Calculated properties

crystal, method, remark, adsorption free energy in the harmonic approximation at 200 °C and 10 Pa [eV], adsorption free energy in the harmonic approximation at 300 °C and 10 Pa [eV], adsorption free energy in the harmonic approximation at 400 °C and 10 Pa [eV]
AlI adsorbed on Mo(110), optB88-vdW//rev-vdW-DF2, the same calculation in rev-vdW-DF2 missed its lab check on binding energies, -1.86, -1.61, -1.37